BaPbI (R-3m), +2% uniaxial strain along [11-20] by r²SCAN+rVV10 → energy relative to the unstrained cell 1.245 meV/atom, uniaxial stress, positive in tension 0.459 GPa
Ag$_2$HgGeS$_4$ (I-42m), -2% biaxial strain in the (001) plane by DFT-PBEsol → energy relative to the unstrained cell 3.049 meV/atom, mean in-plane stress, positive in tension -1.106 GPa
hexagonal-diamond Ge, +1.2% biaxial strain in the (11-20) plane by optB88-vdW → energy relative to the unstrained cell 2.851 meV/atom, mean in-plane stress, positive in tension 1.546 GPa
ordered Ba$_{0.25}$Ca$_{0.75}$S (Cmmm), +3% shear strain between [001] and [100] by DFT (r2SCAN) → energy relative to the unstrained cell 3.564 meV/atom, shear stress 1.488 GPa
naquite (FeSi), +3% biaxial strain in the (001) plane by DFT-PBEsol → energy relative to the unstrained cell 25.25 meV/atom, mean in-plane stress, positive in tension 12.01 GPa
ordered In$_{0.5}$Ga$_{0.5}$As$_{0.25}$Sb$_{0.75}$ (Pmm2), -1% biaxial strain in the (100) plane by SevenNet-0 (machine-learned potential) → energy relative to the unstrained cell 1.202 meV/atom, mean in-plane stress, positive in tension -0.605 GPa
SiO$_2$ (C2), +1.5% uniaxial strain along [100], other dimensions held by non-SCC DFTB (tight binding) → energy relative to the unstrained cell 1.045 meV/atom, uniaxial stress, positive in tension 1.403 GPa
Al$_2$WO$_6$ (P-31m), -1.2% biaxial strain in the (0001) plane by DFT (r2SCAN) → energy relative to the unstrained cell 4.309 meV/atom, mean in-plane stress, positive in tension -6.274 GPa
NaScBi$_2$O$_6$ (R3), +3% biaxial strain in the (0001) plane by MACE-MPA-0 (machine-learned potential) → energy relative to the unstrained cell 15.51 meV/atom, mean in-plane stress, positive in tension 5.519 GPa
Al$_2$NP (Cm), -2% uniaxial strain along [100] by DFT (r2SCAN) → energy relative to the unstrained cell 4.408 meV/atom, uniaxial stress, positive in tension -4.737 GPa
Na$_2$GeMoN$_4$ (I-4), -1.6% uniaxial strain along [001] by DFT-PBEsol → energy relative to the unstrained cell 0.585 meV/atom, uniaxial stress, positive in tension -0.814 GPa
Au2AgIn2Sn (P-4m2), -0.75% biaxial strain in the (001) plane by rMS-RPBEl (remark: doubtful) → energy relative to the unstrained cell 0.343 meV/atom